Si2N2O, recoiling O atom, sinoite structure, axes c < b < a, bonded to 2 Si, 200-atom cell at 0 K, kicked about 3° off [010], 74° from pointing at a bonded neighbour, on a line that passes 1.6 Å from the Si atom 0.4 Å ahead, one trajectory after a recoil of 18.8 eV | r2SCAN molecular dynamics | PKA displacement magnitude Δr(t = 2.99 fs) 0.45 Å | PKA displacement magnitude Δr(t = 3.74 fs) 0.56 Å | PKA displacement magnitude Δr(t = 6 fs) 0.88 Å | PKA displacement magnitude Δr(t = 8.33 fs) 1.20 Å | PKA displacement magnitude Δr(t = 12.53 fs) 1.70 Å | PKA displacement magnitude Δr(t = 18.79 fs) 2.27 Å
hafnium oxide, struck O lattice atom, monoclinic baddeleyite, a < b < c, β = 99°, bonded to 3 Hf, 192-atom supercell at 0 K, recoil along [1 -0.98 0.34], 17° from pointing at a bonded neighbour, impact parameter 0.6 Å to the Hf atom 2.0 Å ahead, single trajectory at 42.8 eV recoil energy | r2SCAN molecular dynamics (remark: the pseudopotentials are a few % off in the closest collision) | PKA displacement magnitude Δr(t = 27.67 fs) 3.00 Å | PKA displacement magnitude Δr(t = 41.05 fs) 3.99 Å | PKA displacement magnitude Δr(t = 62.67 fs) 4.95 Å | PKA displacement magnitude Δr(t = 94.01 fs) 5.04 Å | PKA displacement magnitude Δr(t = 140.43 fs) 5.45 Å | PKA displacement magnitude Δr(t = 208.37 fs) 5.18 Å
MoS2, recoiling S atom, 2H polytype, bonded to 3 Mo, 150-atom cell at 0 K, at r2SCAN+rVV10's lattice, kicked about 3° off the line of one of its bonds, towards that neighbour, 3° from pointing at a bonded neighbour, 47° from the c axis, on a line that passes 0.1 Å from the Mo atom 2.4 Å ahead, one trajectory after a recoil of 24.8 eV | r2SCAN molecular dynamics | PKA displacement magnitude Δr(t = 3.71 fs) 0.45 Å | PKA displacement magnitude Δr(t = 5.69 fs) 0.67 Å | PKA displacement magnitude Δr(t = 7.98 fs) 0.88 Å | PKA displacement magnitude Δr(t = 12.42 fs) 1.00 Å | PKA displacement magnitude Δr(t = 18.01 fs) 0.73 Å | PKA displacement magnitude Δr(t = 26.26 fs) 0.23 Å
IGZO, struck O lattice atom, layered, Ga/Zn-ordered structure, axes b < a < c, bonded to 2 Ga and 2 Zn, 182-atom cell at 0 K, kicked about 3° off [-100], 58° from pointing at a bonded neighbour, on a line that passes 0.5 Å from the Ga atom 3.9 Å ahead, one trajectory after a recoil of 24.8 eV | r2SCAN molecular dynamics (remark: may be off, as a trajectory didn't conserve energy well) | PKA displacement magnitude Δr(t = 2.6 fs) 0.45 Å | PKA displacement magnitude Δr(t = 3.91 fs) 0.66 Å | PKA displacement magnitude Δr(t = 5.92 fs) 0.99 Å | PKA displacement magnitude Δr(t = 8.7 fs) 1.42 Å | PKA displacement magnitude Δr(t = 12.31 fs) 1.97 Å | PKA displacement magnitude Δr(t = 18.63 fs) 2.74 Å